[MACE-MPA-0 (machine-learned potential)] YCuO3 (space group Pnma), (100) face, 9.3 Å thick film: surface formation energy = 0.92 J/m²
[HSEsol] CrFe3Sb4 (space group P-3m1), (10-10) face, 6.8 Å thick film (remark: doubtful): E_vac − EF = 4.89 eV
[DFT (PBEsol)] D03 Cu3Al, ruthenium-on-copper substitution (Ru_Cu) (next to 4 Al and 4 Cu), substituted fraction x = 1/24: N(E) within ~0.4 eV of EF = 0.252 states/eV per atom
[DFT (r2SCAN)] Sr3PdSn3Bi2 (space group P31m), neutral tin antisite on the bismuth site (Sn_Bi), relative to the pure elements, supercell of 27 atoms: ΔEf = 0.30 eV
[hybrid DFT (HSE06)] Li2AuSn2 (space group Fddd), Ag substituting for Au, 1 in 6: N(E) within ~0.4 eV of EF = 0.212 states/eV per atom
[DFT (r2SCAN)] α-TiAu, indium-on-titanium substitution (In_Ti), substituted fraction x = 1/16: N(E) within ~0.4 eV of EF = 0.588 states/eV per atom
[DFT (r2SCAN)] Sc3ZnAl3Si2 (space group P-62m): formation energy per atom = -0.61 eV/atom
[DFT (r2SCAN)] LaCO (space group C2/m), (010) face, 7.9 Å thick film (remark: doubtful: it includes the strain energy of another functional's geometry): surface formation energy = 0.90 J/m²